Simulation summary

orthorhombic PdAuBi [Cmcm] by DFT-r2SCAN → hyperbolic spectral bandwidth Δ(ħω) 0.00 eV, ⟨ε2^inter⟩ (800–2500 nm) 45
LaPd5P [P4/mmm] by DFT-r2SCAN → average Bader volume of La 17.9 Å3, average Bader volume of Pd 17.7 Å3, average Bader volume of P 13.5 Å3
Cr5Ga [Cmmm] by DFT-r2SCAN → volume 13.2 Å³ per atom
tetragonal Sr2MgPd3As4 [P-4m2] by DFT-r2SCAN → wavelength of the reflectance dip 500 nm, reflectance R(λ_dip) 23 %
triclinic InSn5 [P-1] by DFT-r2SCAN → Drude plasma frequency 8.69 eV, vF,rms 13.2 ×10⁵ m/s, ρ·λ 8.96 ×10⁻¹⁶ Ω m², ωp,min 7.86 eV, highest plasma frequency ωp in any direction 9.11 eV, product of bulk resistivity and mean free path (ρ0λ) along the optimal axis 8.29 ×10⁻¹⁶ Ω m²
cubic ScBe13 [Fm-3c] by DFT-r2SCAN → unscreened Drude plasma energy 4.17 eV, lowest volume plasmon energy Ep 18.10 eV, fraction of incident sunlight absorbed by an opaque specimen 46 %, daylight transmittance of a 10 nm film 25 %, ⟨ε2^inter⟩ (800–2500 nm) 17
orthorhombic Sr2Ir5Ge4 [Fmmm] by DFT-r2SCAN → E_f -0.59 eV atom⁻¹
Fr2RbCoF6 [Immm] by r²SCAN+U → Vzz(Fr) -1.96 ×10²¹ V/m², asymmetry parameter η of the Fr EFG tensor 0.80, Vzz(Rb) -0.58 ×10²¹ V/m², asymmetry parameter η of the Rb EFG tensor 0.74, Rb quadrupolar coupling magnitude 1.86 MHz, highest nuclear quadrupole resonance frequency of rubidium 1.01 MHz
rhombohedral Y8Si3Te3Se [R-3m] by r²SCAN+rVV10 → partial DOS of Y 4d states at EF per eV and Y atom 0.59, partial DOS of Si 3p states at EF per eV and Si atom 0.10, partial DOS of Te 5s states at EF per eV and Te atom 0.002, partial DOS of Te 5p states at EF per eV and Te atom 0.059, partial DOS of Se 4p states at EF per eV and Se atom 0.017
Pd5AuAl3 [P63/mcm] by DFT-r2SCAN → average Bader volume of Pd 18.8 Å3, average Bader volume of Au 18.4 Å3, average Bader volume of Al 6.9 Å3
Sc4TiAu5 [P4/mmm] by DFT-r2SCAN → spontaneous magnetization 0.094 T, spin polarisation at the Fermi level 6 %
rhombohedral Ca3RhO6 [R-3] by DFT-r2SCAN → calculated direct gap Eg^dir 0.87 eV